With revTPSS, we obtain for Ni$_{2}$Pd$_{4}$Cu$_{3}$In$_{3}$ (No. 156) a density of states within about 0.4 eV of the Fermi level of 0.558 states/eV per atom.
Calculations on Hf2CSe (P63/mmc) (+2.4% biaxial strain in the (0001) plane) with SCAN yield a volume of 16.1 Å³/atom.
Calculations on MgAg2SnTe3Se (Cm) (Cm order with 50% unlike pairs) with PET-OMat-S (machine-learned potential) yield a volume of 32.8 Å³/atom.
Calculations on Co$_{5}$PtAl$_{6}$ (No. 65) with DFT-LDA yield a density of states within about 0.4 eV of the Fermi level of 0.565 states/eV per atom, a spin polarisation near the Fermi level of 9.50 % and a largest spin moment on one atom of 0.207 μB.